Computed values

formula & symmetry & functional & result \\
\hline
orthorhombic V₂Ni & Fmmm, orthorhombic & DFT (r2SCAN) & number of 3d electrons per vanadium atom in filled states 4.0; V 3d-band center vs. EF (occupied states) -1.66 eV; number of 3d electrons per nickel atom in filled states 8.8; Ni 3d-band center vs. EF (occupied states) -2.28 eV \\
rhombohedral Ba₂CaBiO₆ & R3̄, rhombohedral & DFT (r2SCAN) & number of 2p electrons per oxygen atom in filled states 5.1; O 2p-band center vs. EF (occupied states) -1.29 eV \\
tetragonal Sc₅Co₂Au & I4/mcm, tetragonal & DFT (r2SCAN) & number of 3d electrons per scandium atom in filled states 1.9; Sc 3d-band center vs. EF (occupied states) -1.69 eV; number of 3d electrons per cobalt atom in filled states 8.0; Co 3d-band center vs. EF (occupied states) -1.74 eV; number of 5d electrons per gold atom in filled states 9.5; Au 5d-band center vs. EF (occupied states) -5.34 eV \\
monoclinic Pd₄Pt₇Sb & C2/m, monoclinic & DFT (r2SCAN) & number of 4d electrons per palladium atom in filled states 9.3; Pd 4d-band center vs. EF (occupied states) -2.81 eV; number of 5d electrons per platinum atom in filled states 9.0; Pt 5d-band center vs. EF (occupied states) -3.23 eV; number of 5s electrons per antimony atom in filled states 1.5; Sb 5s-band center vs. EF (occupied states) -10.73 eV \\
LaNi2Si & Cmcm & DFT (r2SCAN) & number of 3p electrons per silicon atom in filled states 3.0; Si 3p-band center vs. EF (occupied states) -3.44 eV \\
K6ZnBi5 & Pmmn & r2SCAN+rVV10 & number of 3p electrons per potassium atom in filled states 6.0; K 3p-band center vs. EF (occupied states) -14.84 eV; number of 3d electrons per zinc atom in filled states 10; Zn 3d-band center vs. EF (occupied states) -7.06 eV; number of 6s electrons per bismuth atom in filled states 1.8; Bi 6s-band center vs. EF (occupied states) -10.27 eV \\
NiMnO2F2 & P2/c & r2SCAN+U & number of 3d electrons per nickel atom in filled states 8.1; occupied Ni 3d band center relative to the valence band maximum -2.69 eV; number of 3d electrons per manganese atom in filled states 4.8; occupied Mn 3d band center relative to the valence band maximum -3.87 eV; number of 2p electrons per oxygen atom in filled states 4.9; occupied O 2p band center relative to the valence band maximum -2.83 eV \\
orthorhombic BaGa₂Sn & Pnma, orthorhombic & DFT (r2SCAN) & number of 5s electrons per tin atom in filled states 1.4; Sn 5s-band center vs. EF (occupied states) -7.28 eV; number of 5p electrons per tin atom in filled states 2.7; Sn 5p-band center vs. EF (occupied states) -3.00 eV \\
orthorhombic LaZrGa₃ & Cmcm, orthorhombic & DFT (r2SCAN) & number of 5d electrons per lanthanum atom in filled states 2.1; La 5d-band center vs. EF (occupied states) -1.98 eV; number of 4f electrons per lanthanum atom in filled states 0.1; La 4f-band center vs. EF (occupied states) -1.54 eV; number of 4d electrons per zirconium atom in filled states 2.9; Zr 4d-band center vs. EF (occupied states) -1.45 eV \\
monoclinic Ra₂CeAg₅S₆ & C2/m, monoclinic & DFT (r2SCAN) & number of 4d electrons per silver atom in filled states 9.8; occupied Ag 4d band center relative to the valence band maximum -4.42 eV; number of 5d electrons per cerium atom in filled states 1.8; number of 4f electrons per cerium atom in filled states 1.3; occupied Ce 4f band center relative to the valence band maximum -0.24 eV; number of 3p electrons per sulfur atom in filled states 5.0 \\
monoclinic Pd₈Zn₂In & C2/m, monoclinic & DFT (r2SCAN) & number of 5p electrons per indium atom in filled states 2.0; In 5p-band center vs. EF (occupied states) -3.63 eV \\
monoclinic CuAu₅Ga₄ & C2/m, monoclinic & DFT (r2SCAN) & number of 3d electrons per copper atom in filled states 9.7; Cu 3d-band center vs. EF (occupied states) -3.68 eV; number of 5d electrons per gold atom in filled states 9.6; Au 5d-band center vs. EF (occupied states) -4.83 eV; number of 4s electrons per gallium atom in filled states 1.4; Ga 4s-band center vs. EF (occupied states) -6.34 eV \\
orthorhombic CsSbPoO₆ & Imma, orthorhombic & DFT (r2SCAN) & number of 6p electrons per polonium atom in filled states 1.3; occupied Po 6p band center relative to the valence band maximum -4.91 eV; number of 2p electrons per oxygen atom in filled states 5.0; occupied O 2p band center relative to the valence band maximum -2.05 eV \\
tetragonal Ag₃Zn₁₂Ga & P4/mmm, tetragonal & DFT (r2SCAN) & number of 4d electrons per silver atom in filled states 9.8; Ag 4d-band center vs. EF (occupied states) -5.72 eV; number of 3d electrons per zinc atom in filled states 10; Zn 3d-band center vs. EF (occupied states) -7.95 eV; number of 4s electrons per gallium atom in filled states 1.7; Ga 4s-band center vs. EF (occupied states) -6.59 eV \\
monoclinic La₂Ni₂InAl & Cm, monoclinic & DFT (r2SCAN) & number of 5d electrons per lanthanum atom in filled states 2.3; La 5d-band center vs. EF (occupied states) -2.35 eV; number of 4f electrons per lanthanum atom in filled states 0.2; La 4f-band center vs. EF (occupied states) -1.67 eV; number of 3d electrons per nickel atom in filled states 8.9; Ni 3d-band center vs. EF (occupied states) -2.11 eV \\
LiGeF3 & R-3 & r2SCAN+rVV10 & number of 4s electrons per germanium atom in filled states 1.5; occupied Ge 4s band center relative to the valence band maximum -4.35 eV; number of 4p electrons per germanium atom in filled states 1.1; occupied Ge 4p band center relative to the valence band maximum -3.65 eV; number of 2p electrons per fluorine atom in filled states 5.6; occupied F 2p band center relative to the valence band maximum -4.51 eV \\
monoclinic K₂PtRh₂O₆ & C2/m, monoclinic & DFT (r2SCAN) & number of 3p electrons per potassium atom in filled states 5.9; occupied K 3p band center relative to the valence band maximum -13.72 eV; number of 5d electrons per platinum atom in filled states 7.7; occupied Pt 5d band center relative to the valence band maximum -4.16 eV; number of 4d electrons per rhodium atom in filled states 7.3; occupied Rh 4d band center relative to the valence band maximum -2.23 eV \\
Ba2Ag4SbAs3 & P-4m2 & DFT (r2SCAN) & number of 5p electrons per barium atom in filled states 6.0; Ba 5p-band center vs. EF (occupied states) -13.57 eV; number of 4d electrons per silver atom in filled states 9.8; Ag 4d-band center vs. EF (occupied states) -4.73 eV; number of 5s electrons per antimony atom in filled states 1.8; Sb 5s-band center vs. EF (occupied states) -9.26 eV \\
tetragonal Sn₅TeSe₄ & I4, tetragonal & r2SCAN+rVV10 & number of 5s electrons per tin atom in filled states 1.9; occupied Sn 5s band center relative to the valence band maximum -6.24 eV; number of 5p electrons per tin atom in filled states 1.8; number of 5s electrons per tellurium atom in filled states 1.8; occupied Te 5s band center relative to the valence band maximum -11.68 eV; number of 5p electrons per tellurium atom in filled states 4.3 \\
monoclinic BiFeSe & P2₁/c, monoclinic & DFT (r2SCAN) & number of 6s electrons per bismuth atom in filled states 1.9; Bi 6s-band center vs. EF (occupied states) -11.23 eV; number of 6p electrons per bismuth atom in filled states 3.1; Bi 6p-band center vs. EF (occupied states) -3.24 eV; number of 3d electrons per iron atom in filled states 6.7; Fe 3d-band center vs. EF (occupied states) -2.93 eV \\
triclinic C₂₂H₄F₁₀N₄O₂ & P1̄, triclinic & r2SCAN+rVV10 & number of 2p electrons per nitrogen atom in filled states 3.3; occupied N 2p band center relative to the valence band maximum -3.81 eV; number of 2p electrons per fluorine atom in filled states 5.2; occupied F 2p band center relative to the valence band maximum -6.56 eV \\
MgAl10O16 & R3m & DFT (r2SCAN) & number of 3p electrons per aluminum atom in filled states 0.7; occupied Al 3p band center relative to the valence band maximum -3.98 eV; number of 2p electrons per oxygen atom in filled states 5.2; occupied O 2p band center relative to the valence band maximum -2.87 eV \\
orthorhombic BaYbCdSb₂ & Cmc2₁, orthorhombic & r2SCAN+rVV10 & number of 5p electrons per barium atom in filled states 6.0; Ba 5p-band center vs. EF (occupied states) -14.39 eV; number of 5d electrons per ytterbium atom in filled states 1.9; number of 4f electrons per ytterbium atom in filled states 13.9; Yb 4f-band center vs. EF (occupied states) -0.17 eV; number of 4d electrons per cadmium atom in filled states 10 \\
monoclinic ZrTi₅N₄ & C2/m, monoclinic & DFT (r2SCAN) & number of 4d electrons per zirconium atom in filled states 2.5; Zr 4d-band center vs. EF (occupied states) -4.26 eV; number of 3d electrons per titanium atom in filled states 2.7; Ti 3d-band center vs. EF (occupied states) -2.42 eV; number of 2p electrons per nitrogen atom in filled states 4.1; N 2p-band center vs. EF (occupied states) -5.40 eV \\
tetragonal Ti₂Rh₂Sn & P4/mbm, tetragonal & DFT (r2SCAN) & number of 3d electrons per titanium atom in filled states 2.8; Ti 3d-band center vs. EF (occupied states) -2.35 eV; number of 4d electrons per rhodium atom in filled states 8.3; Rh 4d-band center vs. EF (occupied states) -3.15 eV; number of 5s electrons per tin atom in filled states 1.4; Sn 5s-band center vs. EF (occupied states) -8.12 eV \\
monoclinic Ga₂Te₂S & Cc, monoclinic & r2SCAN+rVV10 & number of 4s electrons per gallium atom in filled states 1.1; occupied Ga 4s band center relative to the valence band maximum -7.79 eV; number of 4p electrons per gallium atom in filled states 1.8; number of 5s electrons per tellurium atom in filled states 1.7; occupied Te 5s band center relative to the valence band maximum -11.32 eV; number of 5p electrons per tellurium atom in filled states 4.2 \\
monoclinic LaMn₄O(BO₃)₃ & Cm, monoclinic & r2SCAN+U & number of 2p electrons per boron atom in filled states 1.1; occupied B 2p band center relative to the valence band maximum -5.87 eV; number of 2p electrons per oxygen atom in filled states 5.0; occupied O 2p band center relative to the valence band maximum -4.05 eV \\
tetragonal Ba₂SmCu₃O₆ & P4/mmm, tetragonal & r2SCAN+U & number of 5p electrons per barium atom in filled states 5.9; occupied Ba 5p band center relative to the valence band maximum -11.42 eV; number of 5d electrons per samarium atom in filled states 1.3; occupied Sm 5d band center relative to the valence band maximum -3.55 eV; number of 3d electrons per copper atom in filled states 9.4; occupied Cu 3d band center relative to the valence band maximum -3.49 eV \\
orthorhombic Mg₆Sn₃Bi & Cmc2₁, orthorhombic & DFT (r2SCAN) & number of 5s electrons per tin atom in filled states 1.7; Sn 5s-band center vs. EF (occupied states) -7.32 eV; number of 5p electrons per tin atom in filled states 4.0; Sn 5p-band center vs. EF (occupied states) -2.16 eV; number of 6s electrons per bismuth atom in filled states 1.9; Bi 6s-band center vs. EF (occupied states) -10.61 eV \\
orthorhombic Ca₅Sb₂As & Pnma, orthorhombic & r2SCAN+rVV10 & number of 4p electrons per arsenic atom in filled states 5.0; occupied As 4p band center relative to the valence band maximum -2.46 eV \\
cubic Sc₄O & Pm3̄m, cubic & DFT (r2SCAN) & number of 3d electrons per scandium atom in filled states 1.8; Sc 3d-band center vs. EF (occupied states) -1.24 eV; number of 2p electrons per oxygen atom in filled states 5.0; O 2p-band center vs. EF (occupied states) -6.25 eV \\
hexagonal Hf₂VAl₃ & P6₃/mmc, hexagonal & DFT (r2SCAN) & number of 5d electrons per hafnium atom in filled states 3.1; Hf 5d-band center vs. EF (occupied states) -1.66 eV; number of 3d electrons per vanadium atom in filled states 3.9; V 3d-band center vs. EF (occupied states) -1.41 eV; number of 3p electrons per aluminum atom in filled states 2.4; Al 3p-band center vs. EF (occupied states) -3.18 eV \\